AlAu in P2₁/m, Cl interstitial, β = 92° cell, defect forces one Au out of its lattice position | r2SCAN (remark: may depend on the cell's size) | distance of the Cl defect from the nearest ideal Au lattice position 0.96 Å